Calculated properties

Compound; Space group; System; Method; Remark; Formation enthalpy [eV per atom]; lab value
NbTa; P4/nmm, no. 129; -; PET-OMat-S (machine-learned potential); -; 0.00; -
sodium tetraiodoaluminate (NaAlI4); Pnma, no. 62; -; GGA-PBEsol; -; -1.07; -
BiSbS3; R3m; sheet, 1 layer; PBE+D3(BJ); -; -0.35; -
HfSi8Ti6Zr; Cmmm, no. 65; -; MACE-MPA-0 (machine-learned potential); -; -0.52; -
Ge3Sn5; Cm, no. 8; -; GGA-PBE; -; 0.12; -
GeHfSiN4; Pm; -; GGA-PBEsol; doubtful; -0.85; -
I-gold(I) bromide; I4_1/amd, no. 141; -; GGA-PBE; -; -0.19; AuBr (phase not stated): formation enthalpy -14 kJ/mol, or -0.0726 eV/atom (298 K)
Al3PSb2; Imm2, no. 44; -; PET-OMAD-S+D3(BJ) (machine-learned potential); -; -0.16; -
Bi7Si; Pm-3m, no. 221; -; GGA-PBEsol; -; 0.20; -
C6MoSi2Ti3; C2, no. 5; -; r2SCAN+D3(BJ); doubtful: it includes the strain energy of another functional's geometry; -0.06; -
CoGe4La4Mn7; R3m, no. 160; -; PET-OMat-S (machine-learned potential); -; -0.20; -
Ge2InO7Sc; C2, no. 5; -; GGA-PBE; -; -2.08; -